First-principles data

Crystal	System	Functional	Remark	Thermochemical threshold energy at 0 K [eV]
the gas-phase dissociative ionization e⁻ + InCl2(Me-amd) → InCl(Me-amd)⁺ + Cl + 2 e⁻	Me-amd: N,N'-dimethylacetamidinato	B2GP-PLYP-D3(BJ)//ωB97X-D3(BJ)	not checked against measurements	10.37
gas-phase dissociative electron attachment e⁻ + LaH(OMe)2 → LaH(OMe) + OCH3⁻	-	r²SCAN-D4//ωB97X-D3(BJ)	not checked against measurements	3.13
dissociative electron ionisation of an isolated CH$_2$FI molecule into CHFI⁺, atomic hydrogen and 2 outgoing electrons	-	ωB97M-V//ωB97X-D3(BJ)	-	12.27
gas-phase dissociative electron attachment e⁻ + CH2C≡CH → CH2C⁻ + CH	parent molecule: propargyl radical	ωB97M-V//ωB97X-D3(BJ)	not checked against measurements	6.20
gas-phase negative ion formation via e⁻ + TaCl$_2$(OH) → TaCl(OH) + Cl⁻	-	ωB97M-V//ωB97X-D3(BJ)	not checked against measurements; a ground state's spin is unsure; spin-contaminated	1.48
gas-phase negative ion formation via e⁻ + ZrClI → ZrI + Cl⁻	-	PBE0-D3(BJ)//ωB97X-D3(BJ)	not checked against measurements; a ground state's spin is unsure	1.71
gas-phase dissociative ionization e⁻ + AlMe2(vinyl) → AlMe(vinyl) + CH3⁺ + 2 e⁻	-	r²SCAN-D4//ωB97X-D3(BJ)	not checked against measurements	13.43
gas-phase dissociative electron attachment e⁻ + SbH2(SMe) → SbH(SMe) + H⁻	-	B2GP-PLYP-D3(BJ)//ωB97X-D3(BJ)	not checked against measurements	2.06
fragmentation of a free MoCl molecule into atomic molybdenum and the Cl⁻ anion upon electron capture	-	PBE0-D3(BJ)//ωB97X-D3(BJ)	not checked against measurements	0.23
gas-phase dissociative ionization e⁻ + SnMe(OMe)3 → SnMe(OMe)2 + OCH3⁺ (rearranged) + 2 e⁻	-	ωB97M-V//ωB97X-D3(BJ)	not checked against measurements	10.43
gas-phase ion-pair formation e⁻ + AlCl3(PMe3) → AlCl3⁻ + PMe3⁺ + e⁻	-	PBE0-D3(BJ)//ωB97X-D3(BJ)	not checked against measurements	7.83
dissociative electron capture by gaseous AlCl(NH$_2$) to form the AlCl⁻ anion and neutral NH$_2$	-	CCSD(T)//ωB97X-D3(BJ)	not checked against measurements	2.32
gas-phase ion-pair formation e⁻ + MoO2Cl(OiPr) → MoOCl(OiPr)⁺ + O⁻ + e⁻	-	B2GP-PLYP-D3(BJ)//ωB97X-D3(BJ)	not checked against measurements	13.01
dissociative electron ionisation of an isolated SiHFBr molecule into SiHBr⁺, atomic fluorine and 2 outgoing electrons	-	CCSD(T)//ωB97X-D3(BJ)	not checked against measurements	14.09
gas-phase negative ion formation via e⁻ + AlH(NH$_2$)$_2$ → Al(NH$_2$)$_2$ + H⁻	-	ωB97M-V//ωB97X-D3(BJ)	not checked against measurements	3.06
gas-phase ion-pair formation e⁻ + Te(tBu) → Te⁻ + tBu⁺ + e⁻	-	ωB97M-V//ωB97X-D3(BJ)	not checked against measurements	6.69
dissociative electron ionisation of an isolated TaBr$_5$ molecule into TaBr$_4$⁺, atomic bromine and 2 outgoing electrons	-	ωB97M-V//ωB97X-D3(BJ)	not checked against measurements	9.68
formation of rearranged Hf(SH)⁻ and neutral SH by DEA to gaseous Hf(SH)$_2$	-	B2GP-PLYP-D3(BJ)//ωB97X-D3(BJ)	not checked against measurements	1.34
gas-phase EI fragmentation pathway ReO$_2$ + e⁻ → ReO + O⁺ + 2e⁻	-	B2GP-PLYP-D3(BJ)//ωB97X-D3(BJ)	not checked against measurements; a ground state's spin is unsure; lacks the spin-orbit correction	20.63
dissociative electron ionisation of an isolated ZrOF$_2$ molecule into ZrOF⁺, atomic fluorine and 2 outgoing electrons	-	PBE0-D3(BJ)//ωB97X-D3(BJ)	not checked against measurements	13.56
dissociative electron ionisation of an isolated HfCl$_4$(AsH$_3$) molecule into HfCl$_3$(AsH$_3$)⁺, atomic chlorine and 2 outgoing electrons	-	B2GP-PLYP-D3(BJ)//ωB97X-D3(BJ)	not checked against measurements	11.22
the gas-phase dissociative ionization e⁻ + OsOCl4 → OsCl4⁺ + O + 2 e⁻	-	ωB97M-V//ωB97X-D3(BJ)	not checked against measurements	13.59
the gas-phase dissociative electron attachment e⁻ + Zn(CF3)2 → Zn(CF3)⁻ + CF3	-	r²SCAN-D4//ωB97X-D3(BJ)	not checked against measurements	1.19
gas-phase dissociative ionization e⁻ + Ti(NMe2)(OH) → Ti(OH) + NMe2⁺ + 2 e⁻	-	ωB97M-V//ωB97X-D3(BJ)	not checked against measurements; unsure, as CCSD(T) disagrees; a ground state's spin is unsure; the ion is taken intact, though it has a lower isomer	12.36